Simulation summary

## tetragonal Os2GdSi2 (I4/mmm), Ru on the Os site, on 1 of 10 sublattice sites
PBEsol results
density of states within about 0.4 eV of the Fermi level: 0.596 states/eV per atom
spin polarisation near the Fermi level: -8.06 %
net spin moment of the cell: 35.28 μB
largest spin moment on one atom: 7.009 μB

## tetragonal Ni3Sb (I4/mmm)
PBEsol results
density of states within about 0.4 eV of the Fermi level: 0.785 states/eV per atom

## orthorhombic Pt3IrCa2Si4 (C222), Zr on the Ca site, on 1 of 6 sublattice sites
LDA results
density of states within about 0.4 eV of the Fermi level: 0.382 states/eV per atom

## In4Ga2N3As3 (P3m1), Mg substituting for In (site 4 of 4), 1 in 16
LDA results
density of states within about 0.4 eV of the Fermi level: 0.148 states/eV per atom

## LaY5As5P (Cm)
r2SCAN results
density of states within about 0.4 eV of the Fermi level: 0.086 states/eV per atom
energy of mixing from LaY5As6 and LaY5P6 in the C2/m structure: 1.931 meV/atom

## monoclinic BiSn5Mg6 (C2/m), Ge on the Sn site (site 3 of 3), on 1 of 10 sublattice sites
LDA results
density of states within about 0.4 eV of the Fermi level: 0.410 states/eV per atom

## tetragonal Zn8Pt (I4/mmm)
LDA results
density of states within about 0.4 eV of the Fermi level: 0.261 states/eV per atom

## orthorhombic CuYMg4 (Cmmm), Pb on the Mg site (site 2 of 6), on 1 of 32 sublattice sites
HSE06 results
density of states within about 0.4 eV of the Fermi level: 0.442 states/eV per atom

## orthorhombic Sn2Ni3Sb (Cmcm)
HSEsol results
density of states within about 0.4 eV of the Fermi level: 0.351 states/eV per atom

## orthorhombic Ni3PtB2 (Fmm2)
PBEsol results
density of states within about 0.4 eV of the Fermi level: 0.602 states/eV per atom

## triclinic Al9CoMo2 (P1), neutral Co-on-Al antisite (site 1 of 5), 36-site supercell
HSE06 results
density of states within about 0.4 eV of the Fermi level: 0.223 states/eV per atom
spin polarisation near the Fermi level: 8.86 %
net spin moment of the cell: 10.59 μB
largest spin moment on one atom: 2.096 μB

## rock salt InP (Fm-3m), Ag on the In site, on 1 of 16 sublattice sites
vdW-DF3-opt2 results
density of states within about 0.4 eV of the Fermi level: 0.476 states/eV per atom

## tetragonal ordered Mg0.25Cd0.25Hg0.5Te0.125Se0.875 (I4mm)
r2SCAN results
density of states within about 0.4 eV of the Fermi level: 0.329 states/eV per atom

## tetragonal AlZn3Cu4Ca2 (P-4m2), neutral Ca vacancy, 30-site supercell
PBEsol results
density of states within about 0.4 eV of the Fermi level: 0.433 states/eV per atom

## tetragonal Ga4Pt3RhCa2 (P-4m2)
r2SCAN+D3(BJ) results
density of states within about 0.4 eV of the Fermi level: 0.374 states/eV per atom

## ZrTiSe4 (P2/m)
MS-B86bl results
density of states within about 0.4 eV of the Fermi level: 0.182 states/eV per atom

## Zr4InC2Se (P-6m2)
TM results
density of states within about 0.4 eV of the Fermi level: 0.254 states/eV per atom

## tetragonal TiYMg6 (P4/mmm)
r2SCAN results
density of states within about 0.4 eV of the Fermi level: 0.623 states/eV per atom
spin polarisation near the Fermi level: -2.15 %
largest spin moment on one atom: 1.724 μB

## tetragonal Sn3GaIn12 (P4/mmm), neutral In vacancy (site 5 of 5), 32-site supercell
mBEEF results
density of states within about 0.4 eV of the Fermi level: 0.484 states/eV per atom

## trigonal ordered Hf0.25Zr0.75Sb0.5P0.5 (P3m1), neutral Hf-on-Sb antisite (next to 3 Hf and 3 Zr), 32-site supercell
r2SCAN+SOC results
density of states within about 0.4 eV of the Fermi level: 0.460 states/eV per atom

## trigonal VTe2 (P-3m1)
LDA results
density of states within about 0.4 eV of the Fermi level: 0.807 states/eV per atom
spin polarisation near the Fermi level: 8.03 %
largest spin moment on one atom: 0.503 μB

## tetragonal GaIr2Ti (I4/mmm)
r2SCAN+SOC results
density of states within about 0.4 eV of the Fermi level: 0.275 states/eV per atom

## hexagonal BiAu3Ca2 (P6/mmm), Na on the Ca site (next to 12 Au and 2 Ca), on 1 of 12 sublattice sites
PBEsol results
remark: doubtful
density of states within about 0.4 eV of the Fermi level: 0.370 states/eV per atom

## orthorhombic BiPd2 (Cmc21)
r2SCAN results
density of states within about 0.4 eV of the Fermi level: 0.347 states/eV per atom

## TiW7 (P-4m2), Cr substituting for W (site 2 of 3), 1 in 28
r2SCAN+SOC results
density of states within about 0.4 eV of the Fermi level: 0.621 states/eV per atom

## rhombohedral AuCo3Sb12 (R-3)
SCAN+rVV10 results
density of states within about 0.4 eV of the Fermi level: 0.429 states/eV per atom

## orthorhombic Al2Zr5Sb (Fmmm), Bi on the Sb site, on 1 of 4 sublattice sites
LDA results
density of states within about 0.4 eV of the Fermi level: 1.162 states/eV per atom

## orthorhombic BiCu3S4 (Pmn21), Mo on the Bi site, on 1 of 4 sublattice sites
HISS results
density of states within about 0.4 eV of the Fermi level: 0.330 states/eV per atom

## cubic CuTeSe (P213)
PBEsol results
density of states within about 0.4 eV of the Fermi level: 0.612 states/eV per atom

## tetragonal CuMg7O8 (P4/mmm)
TM results
remark: doubtful: a missing or small moment may come from starting with too little spin, or none
density of states within about 0.4 eV of the Fermi level: 0.142 states/eV per atom

## orthorhombic Ti3NbO8 (Pmm2)
vdW-DF3-opt2 results
density of states within about 0.4 eV of the Fermi level: 0.496 states/eV per atom

## trigonal AlMoNb2C2 (P3m1), neutral Nb vacancy (site 4 of 4), 48-site supercell
PBEsol results
remark: doubtful: the cells may differ in a second way, such as a distortion that only some of them made, so their differences needn't come from the stated change
density of states within about 0.4 eV of the Fermi level: 0.482 states/eV per atom